DFT results

* WVS₄ (space group P6̄m2), point defect P_S (next to 3 V), with 25% phosphorus: DFT (PBE) DOS near E_F (about ±0.4 eV) 0.560 states/eV per atom, total spin magnetic moment of the cell 0.000 μ_B, largest single-site spin moment (m_max) 0.000 μ_B